DFT results

monoclinic SrP2 in P21/c by r2SCAN => axial strain εa (%) at a volume strain of 1% 0.33, percentage b-axis strain at 1% volumetric strain 0.43, percentage lattice strain Δc/c at 1% volume dilatation 0.31
tetragonal BiLa2N in P4/nmm by r2SCAN+SOC (remark: The undoped crystal's own electrons and holes change the coefficient by 10 μV/K or more up to 10²⁰ per cm³ at 300 K, up to 10²⁰ at 600 K and up to 10²¹ at 900 K, and the second set's often at heavier doping and lower temperature too. Those values, of which some even have their sign reversed, hang on the overlap, and on giving electrons and holes the same relaxation time. r2SCAN can close a real gap. HSE06 gives these bands no gap) => 300 K conductivity-to-relaxation-time ratio (undoped) 14 ×10¹⁸ per Ω m s, 600 K conductivity-to-relaxation-time ratio (undoped) 17 ×10¹⁸ per Ω m s, 900 K conductivity-to-relaxation-time ratio (undoped) 21 ×10¹⁸ per Ω m s